Simulation summary

Crystal & Space group & System & Method & Result \\
\hline
Ta$_2$RuN$_3$ & P$\bar{6}$2m & (10$\bar{1}$0)-oriented surface, film thickness 17.7 Å & DFT-PBEsol & density of electronic states g(E) within roughly 0.2 eV on either side of the Fermi level 0.580 states/eV per atom \\
CaMnAsH & P4/nmm & (100) surface, 5.7 Å film & hybrid DFT (HSE06) & density of electronic states g(E) within roughly 0.2 eV on either side of the Fermi level 0.134 states/eV per atom; spin polarization near the Fermi level 48.89 %; maximum site-projected spin moment 3.764 μB \\